Crystal & System & Functional & Remark & Shortest B-Cu distance from the solute [angstrom] & Shortest B-Ti distance from the solute [angstrom] & Bader partial charge of the B impurity atom [e] & Hirshfeld spin moment of the B solute [μ_B] & Voronoi cell volume of the B solute [Å^3] \\
\hline
B at the coincidence interface of Cu(111) with Ti-terminated TiN(111) & most stable site, one solute atom per 0.66 nm², matched at 4:3 surface cells, rotated by 30°, TiN strained by -2.4% and -2.4% & DFT (r2SCAN) & an idealized interface, with no sites tried inside the TiN & 2.00 & 2.32 & -0.83 & 0.00 & 9.3 \\